First-principles data

PBEsol gives a (001)-oriented film of Ir2RhAl8 (about 11 Å thick, orientation given in the ordered crystal's axes, with titanium in place of the outermost aluminum) an electronic density of states near the Fermi level (within about 0.2 eV) of 0.779 states/eV per atom, a degree of spin polarisation around E_F of 19.74 % and a largest local spin magnetic moment μ_spin of 0.585 μ_B.

r2SCAN gives a (001)-oriented tetragonal MgRhZn surface (I4/mmm, No. 139) (t_film = 20.4 Å) (remark: doubtful) an electronic density of states near the Fermi level (within about 0.2 eV) of 0.416 states/eV per atom.

optPBE-vdW gives a (110)-oriented cubic HfRhCuAl surface (F-43m, No. 216) (t_film = 8.8 Å) an electronic density of states near the Fermi level (within about 0.2 eV) of 0.575 states/eV per atom.

r2SCAN gives the (001) surface of BaSnCuSe3 (P21/m) (8.6 Å film) an electronic density of states near the Fermi level (within about 0.2 eV) of 0.596 states/eV per atom.

PBEsol gives a (11-20)-oriented hafnium lead carbide MAX phase surface (t_film = 6.7 Å) an electronic density of states near the Fermi level (within about 0.2 eV) of 0.618 states/eV per atom.

PBEsol predicts that tetragonal YGeS (P4/nmm, No. 129) has an electronic density of states near the Fermi level (within about 0.2 eV) of 0.335 states/eV per atom.

LDA gives a (110)-oriented cubic ScPtAgZn surface (F-43m, No. 216) (t_film = 11.3 Å) an electronic density of states near the Fermi level (within about 0.2 eV) of 0.482 states/eV per atom.

MS-PBEl predicts that a (11-20)-oriented rhombohedral TiMoC surface (R3m, No. 160) (t_film = 9.1 Å) (remark: doubtful: the cells may differ in a second way, such as a distortion that only some of them made, so their differences needn't come from the stated change) has an electronic density of states near the Fermi level (within about 0.2 eV) of 0.715 states/eV per atom.

SCAN+rVV10 gives a (100)-oriented tetragonal Mo2CoNi surface (I4/mmm, No. 139) (t_film = 3.7 Å) (remark: doubtful) an electronic density of states near the Fermi level (within about 0.2 eV) of 0.967 states/eV per atom.

PBEsol predicts that a (100) film of PdNiP (about 14 Å thick (on the ordered crystal's own axes), with Co for the outermost Ni) has an electronic density of states near the Fermi level (within about 0.2 eV) of 0.552 states/eV per atom.

r2SCAN gives a (110)-oriented tetragonal Cr4Al surface (I4/m, No. 87) (t_film = 18.1 Å) an electronic density of states near the Fermi level (within about 0.2 eV) of 0.588 states/eV per atom.

PBEsol predicts that a (110)-oriented tetragonal Y5InAl4 surface (P4/mmm, No. 123) (t_film = 10.1 Å) has an electronic density of states near the Fermi level (within about 0.2 eV) of 0.573 states/eV per atom.